DFT results

Calculations on In5Ga3As8 (R3m) with GGA-PBEsol yield a volume of 26.1 Å³/atom.
Calculations on ordered In0.5Al0.25Ga0.25P0.5Sb0.5 (Cm) with PET-MAD-S 1.6 (machine-learned potential) yield a volume of 27.1 Å³/atom.
With GGA-PBEsol, we obtain for Zn2GeTe4 (I-4) a volume of 29.0 Å³/atom.
With r2SCAN+rVV10, we obtain for AgCuCdSnSe2S2 (P1) a volume of 24.0 Å³/atom.
With r²SCAN, we obtain for GeSnO3 (R-3) a volume of 15.9 Å³/atom.
With GGA-PBEsol, we obtain for intermetallic Zr3W2 (I4/mmm) a volume of 19.1 Å³/atom.
With vdW-DF3-opt2, we obtain for the hafnium titanium nitride HfTi2N2 (Immm) (at 7.5 GPa) a volume of 11.8 Å³/atom.
Calculations on Y2AsO2 (I4/mmm) with HSE12s yield a volume of 18.1 Å³/atom.